{"formula": "fluorinated monoclinic HfO2(001), with 7.6 bridging F per nm²", "case": "surface Hf atom (bonded to 4 O and 2 F, and to Cl of the adsorbate; 0.9 Å below the adsorbate-free surface's top heavy atom) beside reacted SiMe3Cl (split into C3H9Si (on O) and Cl (on Hf)), coverage 0.95 per nm²", "xc": "r²SCAN ΔSCF on r²SCAN+rVV10 geometries", "remark": "its lab check passed, but had no case like this; one of several forms of this termination; the surface is metastable, as it has a lower form; its calibration, in a metal, may not carry over; other products may be lower; less sure for a transition metal in a compound", "hafnium 4f7/2 ionisation energy referred to the adsorbate-free surface's vacuum level after calibration against a single measured line [eV]": 23.06}